DFT results

Calculations on monoclinic Zr2TiNi2Pd2As4 (Pm) with DFT-r2SCAN yield an average Zr Bader charge of 1.63 e, an average Ti Bader charge of 1.45 e, an average Ni Bader charge of -0.14 e, an average Pd Bader charge of -0.47 e and an average As Bader charge of -0.87 e.

Calculations on rhombohedral BaAgIn2 (R-3m) with DFT-r2SCAN yield an average Ba Bader charge of 1.25 e, an average Ag Bader charge of -0.56 e and an average In Bader charge of -0.35 e.

With DFT-r2SCAN, we obtain for Sr2MgN2 (Ibam) an average Sr Bader charge of 1.37 e, an average Mg Bader charge of 1.64 e and an average N Bader charge of -2.19 e.

With r2SCAN+rVV10, we obtain for orthorhombic Ba3SnO (Imma) an average Ba Bader charge of 1.22 e, an average Sn Bader charge of -2.16 e and an average O Bader charge of -1.49 e.

With r2SCAN+rVV10, we obtain for monoclinic K2CeScS4 (P2/m) an average K Bader charge of 0.80 e, an average Ce Bader charge of 1.86 e, an average Sc Bader charge of 1.90 e and an average S Bader charge of -1.34 e.

With DFT-r2SCAN, we obtain for tetragonal Pd9In2Te (P4/mmm) an average Pd Bader charge of -0.23 e, an average In Bader charge of 0.84 e and an average Te Bader charge of 0.39 e.

With r2SCAN+rVV10, we obtain for tetragonal Sr2BiH (P4/nmm) an average Sr Bader charge of 1.38 e, an average Bi Bader charge of -1.97 e and an average H Bader charge of -0.79 e.

Calculations on tetragonal ScFeNiP2 (I-4m2) with DFT-r2SCAN yield an average Sc Bader charge of 1.61 e, an average Fe Bader charge of 0.16 e, an average Ni Bader charge of -0.09 e and an average P Bader charge of -0.84 e.

Calculations on monoclinic potassium hexabromotellurate with r2SCAN+rVV10 yield an average K Bader charge of 0.86 e, an average Te Bader charge of 1.42 e and an average Br Bader charge of -0.52 e.

With r2SCAN+rVV10, we obtain for rhombohedral NaAgSn2I6 (R3) an average Na Bader charge of 0.86 e, an average Ag Bader charge of 0.42 e, an average Sn Bader charge of 0.99 e and an average I Bader charge of -0.54 e.

Calculations on tetragonal MnFe2 (I4/mmm) with DFT-r2SCAN yield an average Mn Bader charge of 0.26 e and an average Fe Bader charge of -0.13 e.

Calculations on Cu3Au-type Ni3Sn with DFT-r2SCAN yield an average Ni Bader charge of -0.19 e and an average Sn Bader charge of 0.58 e.

With DFT-r2SCAN, we obtain for Sc2CoSn2 (C2/m) an average Sc Bader charge of 1.50 e, an average Co Bader charge of -1.01 e and an average Sn Bader charge of -0.99 e.

With DFT-r2SCAN, we obtain for trigonal Sc2Rh3Zn (P-3m1) an average Sc Bader charge of 1.57 e, an average Rh Bader charge of -1.12 e and an average Zn Bader charge of 0.21 e.

Calculations on rhombohedral sodium bifluoride (NaHF2) (R-3m) with DFT-r2SCAN yield an average Na Bader charge of 0.91 e, an average H Bader charge of 0.74 e and an average F Bader charge of -0.82 e.

With DFT-r2SCAN, we obtain for Sc2CuAu (P4/mmm) an average Sc Bader charge of 1.58 e, an average Cu Bader charge of -1.24 e and an average Au Bader charge of -1.93 e.